DFT results

We ran rev-vdW-DF2 on an ordered monolayer of the phosphonic acid C10H6F17O3P (R-PO(OH)2 → RPO3H* + ½ H2, R = 1H,1H,2H,2H-perfluorodecyl) on bare Al(111) surface (coverage 3.63 molecules nm⁻², 1 per surface cell) and found that its total number of gauche linkages in the tails is 0 per cell, its average number of bonds to the surface is 2 per molecule and its mean O_ads–Al_surf bond length is 1.91 Å.
We ran LAK on r2SCAN geometries on an O atom (bonded to 1 In, 2 Ga and 1 Zn; 3.91 Å from the defect) at interstitial H (charge +1; as a hydroxyl; nearest metals Ga at 2.2 Å, Zn at 2.3 Å, Zn at 2.3 Å, Zn at 2.7 Å and Zn at 2.8 Å) in amorphous 1:3:6 indium-gallium-zinc oxide (remark: such values missed their lab check; a learned potential made the glass; includes a lasting rearrangement of the glass) and found that its ¹⁷O quadrupole coupling C_Q (eQV_zz/h) is 2.79 MHz.
We ran r2SCAN on HSE06 geometries on the Si_{B}-Mg_{B} complex in h-BN [P63/mmc] (at the measured lattice, charge +1, spin 1/2, about C1 symmetry, nucleus: N with 1 B at 1.39 Å, 1 Si at 1.63 Å and 1 Mg at 1.97 Å, 2.6 Å from the atom with the most spin) (remark: in a test radical the isotropic part was over 25% off the all-electron value) and found that its ¹⁴N isotropic hyperfine coupling constant is 26.5 MHz and its dipolar hyperfine coupling T of ¹⁴N (A∥ = A_iso + 2T) is 6.36 MHz.
When the Vac_{In}-N_{O} complex in c-In2O3 (charge 0, spin 1, on the In site with 6 O at a mean 2.19 Å, about C1 symmetry, nucleus: O with 1 N at 1.24 Å, 1.24 Å from the atom with the most spin) is calculated with HSE06, the p-orbital spin population in the atom's PAW sphere is 0.460 electrons.
We ran RPBE on a near-interface Si dangling bond with three Si back-bonds at HfO2/Si(001) (0.6 Å into the Si from interface 1, the upper (001) face of Si against HfO2, total charge 0, reaction: Si• + HCl → Si-Cl + H) (remark: one path at one site in one model; the bonds that change differ from those named; the released atom ends up bonded, not free; more than one step, with one saddle converged; no saddle lies above both ends; not checked against measurements) and found that its ΔE_TS vs. DB⁰ + HCl(g) is 1.90 eV.
We ran HSE06 ΔSCF on r2SCAN+rVV10 geometries on a B atom (in BCl2; bonded to 2 Cl, and to C of the surface) of reacted BCl3 (split into BCl2 (on C) and Cl (on C)) on diamond(100)-2×1, clean, symmetric-dimer model (θ = 0.99 nm⁻²) (remark: its lab check passed, but had no case like this; other products may be lower; less sure, as electrons probably drifted into a level that the hole pulls down) and found that its B 1s core-level binding energy (CLBE, from the surface's pre-adsorption vacuum level, aligned to one measured peak) is 197.53 eV.
When calcium solute at the Σ5 (210)[001] coincidence-site-lattice symmetric tilt boundary in bcc molybdenum (1 solute atom per 0.89 nm²) is calculated with RPBE (remark: only its sign in r2SCAN was checked against measurements), the Rice-Wang ΔW_sep per solute, most favorable free-surface site on either side of the fracture (< 0 embrittling) is -3.03 eV.
When silicon in place of an nickel atom in amorphous Ni55W45 (site-averaged) is calculated with r2SCAN (remark: not checked against measurements; a learned potential made the glass), the formation energy of the substitutional atom, bulk Si and Ni references is -1.17 eV.
We ran r2SCAN ΔSCF on r2SCAN+rVV10 geometries on a surface Ti atom (bonded to 5 O, and to C of the adsorbate; 0.9 Å below the adsorbate-free surface's top heavy atom) beside the adsorbed product of the step ZnEt2 → ZnEt* + Et* on clean (110) face of TiO2 in the rutile structure (θ = 0.87 nm⁻²) (remark: its lab check passed, but had no case like this; the product may have lower forms; less sure, as electrons probably drifted into a level that the hole pulls down; less sure for a transition metal in a compound) and found that its Ti 2p3/2 binding energy shift relative to the substrate peak is -0.50 eV and its relaxation contribution to the Ti 2p3/2 chemical shift with respect to the substrate peak is 0.14 eV.
We ran HSE06 on the Y_{Al}-Mg_{Al} complex in AlN (lowest-energy configuration for each charge state) (remark: not checked against measurements) and found that its relaxation volume in charge state 0 is 16.3 Å3, its rate of change of formation energy with (001) in-plane biaxial tensile strain at charge 0 is -435 meV/%, its strain sensitivity of the defect formation energy under [100] uniaxial tensile stress, signed minimum over orientations (q = 0) is -158 meV/% and its dE_f/dε for uniaxial stress ∥ [100] (ε > 0 in tension, q = 0, max. over orientations) is -147 meV/%.
When the gas-phase reaction Ta(SiH3)F4 → Ta(SiH3)F3 + F is calculated with a collision-limit estimate on PBE0-D3(BJ) (remark: not checked against measurements), the log10 of the upper limit to the high-pressure-limit rate constant (s⁻¹) at 200 °C is -44.6, the log10 of the upper limit to the high-pressure-limit rate constant (s⁻¹) at 300 °C is -33.7 and the log10 of the upper limit to the high-pressure-limit rate constant (s⁻¹) at 400 °C is -26.1.
When dissolved In in Ta2N [P-31m] (rich limits set by the pure elements or spontaneous vacancies, ignoring other compounds) is calculated with PBEsol on r2SCAN geometries (remark: the same calculation in r2SCAN missed its lab check), the Ta-rich equilibrium activation enthalpy of diffusion via V_Ta, with its most stable site as the zero of energy is 6.30 eV and the equilibrium activation energy Q for diffusion via Ta vacancies in the N-rich limit, measured from its lowest-energy site is 4.72 eV.
We ran r2SCAN+rVV10 with HSE06 band edges + a hydrogenic model with r2SCAN's band mass on a Be_{Ga} center in GaSb (dopant-favourable growth limit, (Δμ_Be, Δμ_Ga) = (0, -0.42) eV with respect to the elements) (remark: an unsure finite-size correction; not checked against measurements) and found that its formation energy in the 0 charge state with the Fermi level at the valence band maximum is 0.38 eV.
We ran B3LYP-D4/C-PCM on the first transition state in the aqueous oxidation of the Si-Si bond of SiH2(OH)-SiH3 (a cluster model of silicon) by H2O2 with NH3 (3 further explicit waters, etchant at 1 mol/L, its parts already together, multistep oxidation; at this point: Si-O forms and H transfer) and found that its d(Si–Si) for the bond to the leaving group is 2.346 Å, its modulus of the imaginary frequency ω_i is 777 cm^-1, its forming Si–O bond distance is 2.504 Å and its attack angle relative to the bond to the leaving group is 77 degrees.
We ran r2SCAN on dissolved Pt in NbSi2 [P6222] (rich limits set by the pure elements or spontaneous vacancies, ignoring other compounds) (remark: this method missed its lab check; this route is in doubt) and found that its Nb-rich equilibrium activation enthalpy of diffusion via V_Nb, with its most stable site as the zero of energy is 10.33 eV and its equilibrium activation energy Q for diffusion via Nb vacancies in the Si-rich limit, measured from its lowest-energy site is 6.85 eV.
We ran r2SCAN + T-matrix on a Cl_{C} center in 3C-SiC (q = +3) (remark: not checked against measurements; the defect's scattering is probably a little low; a charged defect's resonance can depend on the cell's size) and found that its lowest frequency of resonant phonon scattering, identified from phase shifts, sharp or broad is 7.1 THz.